Calculated properties

formula & space group & case & theory & remark & net magnetic moment μ [Bohr magnetons per atom] \\
\hline
GdOH & R$\bar{3}$m & (0001) plane strained biaxially by +3%, remaining dimensions unchanged & r²SCAN & - & 2.33 \\
SrMnIn3 & Pm-3m & - & LDA & - & 0.00 \\
Hf$_4$Fe$_3$Rh & Pmmm & - & r²SCAN & - & 0.16 \\
InMnVCl$_6$ & P312 & - & r²SCAN & - & 0.78 \\
Mn6S4SeTe & Cm & +1.5% uniaxial strain along [001], other dimensions held & r²SCAN & not the ground state & 2.50 \\
Ni$_4$SnSiO$_8$ & F$\bar{4}$3m & two-up, two-down spin sequence & LDA & - & 0.00 \\
NbFeAs & P$\bar{6}$2m & - & PBEsol & not the ground state & 0.16 \\
CaCoS$_2$O$_8$ & C2/m & magnetic ordering: 120° spiral & PBEsol & - & 0.00 \\
Re2VS4Te2 & P3m1 & - & rev-vdW-DF2 & - & 0.09 \\
HgVS$_2$ & Pmc2$_1$ & ↑↓↑↓ spin stacking of (100) planes & v2-sregTM & - & 0.00 \\
PuAl$_3$ & R$\bar{3}$m & uniaxial [11$\bar{2}$0] strain of +3.6% & LDA & not the ground state & 1.34 \\
Ce2CN2O2 & P-3m1 & - & PBEsol+SOC & - & 0.27 \\
CoNi$_3$Se$_4$ & P$\bar{4}$3m & -1% isotropic strain within the (110) plane & r²SCAN & - & 0.18 \\
Mn2Pt10AsP & I4/mmm & spins alternating (101) planes & r²SCAN & - & 0.00 \\
CaCoSb$_2$ & P4/nmm & at a pressure of 6 GPa & LDA & - & 0.13 \\
CmPd$_3$ & Pm$\bar{3}$m & - & r²SCAN & - & 0.00 \\